First-principles data

trigonal Cu2ReCl6 in No. 150
functional: r2SCAN+rVV10
theoretical VBM–CBM gap: 1.22 eV

Cr5N6 in P63/mcm, neutral N vacancy
functional: r²SCAN
vacancy-induced change in total magnetic moment: 1 Bohr magnetons

tetragonal Ba3Pd2O4Br2 in No. 139
functional: r2SCAN+rVV10
K0: 63 GPa

orthorhombic SrCu2Te2 in No. 62
functional: r2SCAN+rVV10
ρ: 6.47 g/cc
energy relative to competing phases: 59 meV/atom
E_coh: 3.84 eV per atom

triclinic Hf2B2O7 in No. 2
functional: r²SCAN
K0: 245 GPa

Ti4NbOs in C2/m
functional: r²SCAN
modulus of elasticity in shear: 64 GPa
elastic modulus: 170 GPa

BaPbS2 in Amm2
functional: r2SCAN+rVV10, without spin-orbit coupling, averaged at 300 K, over all directions
avg. mh*: 0.64 mₑ

Ni8HfNb15O48 in P1
functional: r2SCAN+U
K0: 165 GPa

LiCrVO4 in Imma
functional: r2SCAN+U
remark: the magnetic order is undecided
total magnetic moment per atom: 0.00 μ_B/atom

monoclinic Ba2Bi2O5 in No. 14
functional: HSE
theoretical minimum direct energy gap: 3.00 eV
theoretical Eg^SOC: 2.81 eV

SrLa8Zr7N16 in P1, (03-1) surface
functional: r²SCAN
surface energy per unit area: 0.90 J/m2

tetragonal Pt4Au3In in No. 123
functional: r²SCAN
atomic volume: 16.6 Å³ per atom

RhPd3Bi8 in R-3
functional: r2SCAN+rVV10
atomic volume: 25.2 Å³ per atom

orthorhombic BaCaSiO4 in No. 19
functional: an estimate of Ce³⁺'s light (r2SCAN+U ΔSCF and a learned potential's force constants)
predicted Stokes shift ΔS of the Ce³⁺ activator: 0.32 eV
predicted full width at half maximum of each of the two Ce³⁺ emission sub-bands at 300 K: 227 meV

orthorhombic Hf2Si3As in No. 63
functional: r²SCAN
atomic volume: 16.9 Å³ per atom

kagome Fe3Sn2 in No. 166
functional: r²SCAN
atomic volume: 16.4 Å³ per atom

Na3Sc8Zr3S16 in R3m
functional: r²SCAN
formation energy: -2.01 eV per atom

rhombohedral HgTiTeO6 in No. 146
functional: HSE
theoretical minimum direct energy gap: 3.11 eV

tetragonal Cu2BeHfTe4 in No. 111
functional: HSE
theoretical minimum direct energy gap: 2.33 eV
theoretical Eg^SOC: 1.90 eV
ρ: 6.29 g/cc
energy relative to competing phases: 62 meV/atom

Ca3Tm2Ge3O12 in Ia-3d
functional: HSE
remark: 4f levels left out
theoretical minimum direct energy gap: 5.28 eV

monoclinic Hf15SnGe16 in No. 8
functional: r²SCAN
ρ: 11.10 g/cc
energy relative to competing phases: 94 meV/atom
E_coh: 5.58 eV per atom
Fermi-level density of states: 0.28 per eV per atom

NaCuHgHfO4 in P2/m
functional: HSE
atomic volume: 14.8 Å³ per atom

Cu3Sc2InO6 in P63/mcm
functional: r²SCAN
K0: 145 GPa

monoclinic Fe5RhB2O12 in No. 11
functional: r2SCAN+U
atomic volume: 9.7 Å³ per atom

tetragonal CrNb2O3 in No. 123, (100) face
functional: RPBE
ΔE_ads of undissociated N2 at the RPBE level: -0.81 eV

rhombohedral Cs2NaYH3F3 in No. 166
functional: r²SCAN
ρ: 3.62 g/cc
energy relative to competing phases: 54 meV/atom
E_coh: 3.59 eV per atom

RbMo2O4 in C2/c
functional: r²SCAN
K0: 103 GPa

tetragonal LuZrSn in No. 129
functional: r²SCAN
modulus of elasticity in shear: 40 GPa
elastic modulus: 104 GPa

hexagonal Rb2Y3BO4N2 in No. 194
functional: r²SCAN
K0: 93 GPa

orthorhombic Ti7Ta2O7N2 in No. 38, (320) face
functional: r²SCAN
work function: 3.61 eV

monoclinic LiSi6N4 in No. 9
functional: r2SCANh
theoretical minimum direct energy gap: 2.43 eV
ρ: 2.69 g/cc
energy relative to competing phases: 63 meV/atom

cubic Co2Ni2BeSi3 in No. 224
functional: r²SCAN
modulus of elasticity in shear: 87 GPa
elastic modulus: 231 GPa